Computed values

Pb3SnSSe3 in P1, neutral Pb vacancy (site 3 of 3), 32-atom cell
functional: DFT-HSE06
calculated width of the largest electronic gap close to EF: 0.667 eV
calculated energy separation between the highest filled and lowest empty states: 0.667 eV

trigonal Sn2Hf3S5Se5 in P3m1, #156, In substitutional on Sn (site 2 of 2), 1 in 6
functional: r2SCAN0
remark: doubtful: the run may have ended in a false, metastable or unconverged electronic or spin state
calculated width of the largest electronic gap close to EF: 1.205 eV
total spin magnetic moment of the cell: 0.000 μB
highest spin moment of any atom: 0.000 μB